We ran r2SCAN meta-GGA on ordered Ga0.5Al0.5As (space group Cm, #8) and found that its atomic volume is 23 Å³/atom. We ran HSE06 hybrid DFT on Ag2CdSiTe4 (space group I-4) and found that its atomic volume is 32 Å³/atom. We ran DFT (PBEsol) on LaNiSnSi (space group Cmcm, #63) and found that its atomic volume is 20 Å³/atom. We ran Stillinger-Weber (force field) on Cd6S2SeTe3 (space group P3m1) (-0.8% biaxial strain in the (10-10) plane) and found that its atomic volume is 29 Å³/atom.